InAl7N8 (space group Cm), Co on In's site, an ordered alloy / DD-RSH-CAM / r$_{min}$(Co–N), charge state q = +3: 1.95 Å / magnitude of the Co displacement from its lattice site for defect charge +3: 0.03 Å / r$_{min}$(Co–N), charge state q = +1: 1.88 Å / magnitude of the Co displacement from its lattice site for defect charge +1: 0.02 Å / r$_{min}$(Co–N), charge state q = 0: 1.93 Å / magnitude of the Co displacement from its lattice site for defect charge 0: 0.03 Å